compound, space group, system, functional, remark, result
aqueous cleavage of the Si-N bond of Si(NH2)3-N(SiH3)2 (a cluster model of silicon nitride) by acetic acid, -, "3 added explicit waters, c(etchant) = 1 mol/L, along the associative path", r²SCAN-D4/SMD//B3LYP-D4, "this method missed its lab check; probably overstates the barrier, as another protonated group would leave first; ωB97M-V's Si-N barriers are far below those from measured etch rates", "overall free-energy barrier ΔG‡ (25 °C, largest climb from the reactants or any earlier minimum) 103.5 kJ mol⁻¹; lg(k/s⁻¹) per bond from Eyring theory at 25 °C and c(etchant) = 1 mol/L -5.3"
monoclinic HfO₂, P2₁/c, "scandium-hydrogen pair (Sc_Hf–Hᵢ), M_tot = 1 μ_B at q = -1, M_tot = 0 μ_B at q = -2", DD-r²SCAN, one charge is never the lowest (negative U); the pair isn't bound at some charges; the host also self-traps holes; such values missed their lab check, "photon energy of vertical emission on hole capture at charge -2, if radiative 1.64 eV"
Fe on W's site beside an adatom of H in free-standing monolayer 2H-WSe2, -, -, r²SCAN+rVV10, -, preferred charge state when the Fermi level lies at the middle of the band gap 0.00 e
amorphous HfF4, -, "ligand transfer F* + AlCl(CH3)2 → Cl* + AlF(CH3)2, which hands Cl to a top Hf atom (originally bonded to 6 F), 1.39 nm² cell", r²SCAN+rVV10, not checked against measurements; one site of one small amorphous model, reaction energy at infinite separation of both reactants and products -0.03 eV; E(adsorbed products) − E(separated reactants) -1.56 eV; desorption energy of the gaseous reaction product 1.53 eV
"cleavage of the Si–C bond in Si(OH)₃-CH₃, a molecular model of low-k organosilicate glass, by aqueous HF", -, "3 added explicit waters, c(etchant) = 1 mol/L, along the associative path", ωB97M-V/SMD//B3LYP-D4, this method missed its lab check; the change with temperature is unreliable, "overall free-energy barrier ΔG‡ (80 °C, largest climb from the reactants or any earlier minimum) 171.4 kJ mol⁻¹; lg(k/s⁻¹) per bond from Eyring theory at 80 °C and c(etchant) = 1 mol/L -12.5"
Ta2N, P-3m1, "randomly placed Mo atoms on Ta sites, 12.1 per 100 lattice sites, or 18% of the Ta sites, atoms at rest, averaged over directions", r²SCAN + Kubo-Greenwood on PBEsol geometries, "not checked against measurements; a cell changed shape, which a film might not allow", residual resistivity ρ0 45.6 μΩ·cm; specific residual resistivity of the defects ρ0/c 3.8 μΩ cm per % of sites
Si dangling bond (backed by three N) near the interface of SiO2 on Si3N4, -, "2.0 Å into the amorphous Si3N4 from interface 1, total charge 0, reaction: Si-H → bare Si + H on a nearby anion", r2SCAN meta-GGA, one path at one site in one model; the products have a lower arrangement; not checked against measurements, activation energy of the reverse reaction 1.35 eV; reaction energy (negative = exothermic) 1.97 eV
gaseous MoCpMe2⁻, -, "triplet, anion of: (cyclopentadienyl)dimethylmolybdenum", B2GP-PLYP-D3(BJ)//ωB97X-D3(BJ), "the singlet is spin-contaminated, so the true gap may differ much; a ground state's spin is unsure", singlet–triplet electronic energy gap (ES − ET) 0.18 eV
CH3 adsorbed on Rh(111), -, -, detailed balance with unit sticking on RPBE//rev-vdW-DF2, the same calculation in rev-vdW-DF2 missed its lab check on binding energies, log10(k_des/s⁻¹) at 200 °C 2.0; log10(k_des/s⁻¹) at 300 °C 4.5; log10(k_des/s⁻¹) at 400 °C 6.2
In-Ga-O in the amorphous phase (In:Ga at. ratio 1:1), -, "O atom (bonded to 3 In and 1 Ga; 3.94 Å from the defect) at interstitial H (charge -1; as H on metal; nearest metals In at 1.8 Å, Ga at 2.1 Å, In at 2.3 Å, Ga at 3.3 Å and In at 3.4 Å)", HSE06 on r²SCAN geometries, "such values missed their lab check; a learned potential made the glass; usually not the lowest form at this charge; the sign means little, as η is near 1", ¹⁷O quadrupolar coupling constant C_Q -1.88 MHz
decomposition CHNH₂* → CHNH* + H* over Al-terminated γ-TiAl(110), -, -, rev-vdW-DF2, not checked against measurements, energy of reaction with all species adsorbed separately -0.67 eV
adsorbed layer of C atoms on Hf/N-terminated HfN(100), -, cell cross-section 1.03 nm^2, rev-vdW-DF2, the surface itself rearranges; the program warned about an electronic state, work function at a coverage of 7.8 per nm² 4.28 eV; Bader net charge per adsorbed species (mean) at 7.8/nm² -0.85 e; work function at a coverage of 9.7 per nm² 3.73 eV; Bader net charge per adsorbed species (mean) at 9.7/nm² -0.82 e